trigonal MgNb<sub>3</sub>Fe<sub>8</sub> (space group P3m1, no. 156) / r2SCAN / energy of formation 0.01 eV per atom